Simulation summary

DFT-HSE06 gives BaPb$_{3}$SnS$_{5}$ in R3m a computed energy band gap of 1.08 eV.
DFT-r2SCAN gives CsBiRe2O9 in P-1 an E$_{form}$ of -1.79 eV atom⁻¹.
DFT-r2SCAN gives CaPt$_{2}$Zn$_{2}$ in I4/mmm an E$_{form}$ of -0.76 eV atom⁻¹.
DFT-r2SCAN predicts that Ta$_{6}$CuGe in Pm-3 has an E$_{form}$ of -0.01 eV atom⁻¹.
r2SCAN+rVV10 gives LuAlN2 in P3m1 a crystal density of 7.78 g/cc and an energy of cohesion of 6.12 eV atom⁻¹.
DFT-r2SCAN predicts that MoNiSi in Pnma has a mean atomic volume of 12.6 Å³/atom.
DFT-HSE06 gives Mg$_{3}$ScO$_{3}$N in P4/mmm a computed minimum direct band gap of 2.08 eV, a crystal density of 3.75 g/cc and an energy above the lowest-energy combination of other phases of 47 meV per atom.
DFT-r2SCAN gives LiCa$_{2}$CuP$_{2}$ in Pnma an electronic part of the relative permittivity at the r²SCAN level of 9.20.
r2SCAN+rVV10 predicts that RaRuCl6 in R-3m has a magnetic moment per atom of 0.00 μB per atom.
r2SCAN+rVV10 predicts that Cs$_{3}$RbKI$_{5}$ in R3m has a crystal density of 3.70 g/cc, an energy above the lowest-energy combination of other phases of 29 meV per atom and an energy of cohesion of 2.87 eV atom⁻¹.
vdW-DF-cx predicts that Tl$_{3}$(BH$_{4}$)Cl$_{2}$ in P3m1 has a mean atomic volume of 18.0 Å³/atom.
phonons alone in r2SCAN, at 300 K gives YNi in Cmcm an electron mean free path λ (300 K) of 5.3 nm.
r2SCAN+D4 gives Li$_{5}$NCl$_{2}$ in I-4m2 an E$_{form}$ of -1.28 eV atom⁻¹.
DFT-r2SCAN gives Ca$_{5}$Pt$_{3}$ in I4/mcm a crystal density of 6.73 g/cc, an energy above the lowest-energy combination of other phases of 33 meV per atom, an energy of cohesion of 4.28 eV atom⁻¹ and an electronic DOS g(E$_{F}$) of 0.30 per eV per atom.
DFT-r2SCAN predicts that Tl$_{2}$WO$_{4}$ in C2 has an E$_{form}$ of -1.76 eV atom⁻¹. Experiment gives Tl2WO4 (phase not stated) a formation enthalpy of -1159 kJ/mol (298 K).
DFT-r2SCAN predicts that Li$_{4}$BaSb$_{2}$ in P6$_{3}$/mmc has a crystal density of 3.91 g/cc, an energy above the lowest-energy combination of other phases of 12 meV per atom and an energy of cohesion of 2.83 eV atom⁻¹.
DFT-r2SCAN gives WOBr$_{3}$ in C2/m (remark: without LO-TO splitting) a highest Γ-point phonon frequency of 506 1/cm.
r2SCAN+rVV10 gives NaBBr4 in Cmcm a crystal density of 3.51 g/cc, an energy above the lowest-energy combination of other phases of 42 meV per atom and an energy of cohesion of 3.16 eV atom⁻¹.
DFT-r2SCAN gives YAu2 in I4/mmm a crystal density of 12.81 g/cc, an energy above the lowest-energy combination of other phases of -68 meV per atom, an energy of cohesion of 4.57 eV atom⁻¹ and an electronic DOS g(E$_{F}$) of 0.35 per eV per atom.
r2SCAN+rVV10 predicts that alpha-LaS$_{2}$ has a crystal density of 4.88 g/cc, an energy above the lowest-energy combination of other phases of -12 meV per atom and an energy of cohesion of 5.64 eV atom⁻¹. As measured, LaS2 (cubic) has a density of 4.9 g/cm³ (theoretical density). As measured, LaS2 (phase not stated) has a cohesive energy of 377.81 kcal/mol.
a fit to the RPA's screening (on r2SCAN's bands) gives CsSeCN in P4/nmm an inverse screening length of 1.19 Å⁻¹.
PBEsol, at 0 K, by one route gives LiBe$_{2}$BS$_{4}$ in Pmn2$_{1}$ a spontaneous polarization of 76.7 μC/cm².
DFT-PBEsol gives Ni3TlN in Pm-3m, No. 221 an E$_{form}$ of 0.01 eV atom⁻¹.
isotropic Eliashberg theory in PBEsol gives CaLaBi in I4/mmm a T$_{c}$ (isotropic Migdal–Eliashberg) of 0.0 K.
DFT-r2SCAN predicts that PbBr$_{3}$ in R-3 has a crystal density of 5.38 g/cc, an energy above the lowest-energy combination of other phases of 112 meV per atom and an energy of cohesion of 2.39 eV atom⁻¹.
DFT-r2SCAN gives YThCu4 in Imm2 a mean atomic volume of 18.4 Å³/atom.
DFT-r2SCAN predicts that CaMoO$_{3}$F$_{2}$ in Cc has a magnetic moment per atom of 0.00 μB per atom.
r2SCAN+rVV10 gives Ga$_{2}$GeTe in Pmc2$_{1}$ an electron density-of-states effective mass of 0.42 mₑ, an effective electron mass m$_{n}$* in the direction of lowest mass of 0.21 mₑ, a m*$_{e}$ along the heaviest axis of 0.37 mₑ, an energy of the next band above the CBM at the same k-point, relative to the CBM of 0.29 eV, a density of states effective mass of holes m$_{dh}$ of 0.94 mₑ and an effective hole mass m$_{h}$* along the direction of smallest mass of 0.59 mₑ.
DFT-HSE06 gives double perovskite Ba$_{2}$ZnMoO$_{6}$ an E$_{form}$ of -2.38 eV atom⁻¹.
HSE06+D3 gives NaScSe$_{2}$ in R-3m a magnetic moment per atom of 0.00 μB per atom.
r2SCAN+rVV10 gives Pt$_{2}$SbTe$_{2}$ in P6$_{3}$/mmc an intraband plasma frequency maximised over crystal directions of 3.82 eV and an average in-plane plasma frequency of 3.82 eV.
DFT-r2SCAN gives AgAlSe$_{2}$ in P-4m2 a crystal density of 4.94 g/cc, an energy above the lowest-energy combination of other phases of 37 meV per atom and an energy of cohesion of 3.58 eV atom⁻¹. Measurements on AgAlSe2 (chalcopyrite, I-42d) find a density of 5.07 g/cm³ (X-ray).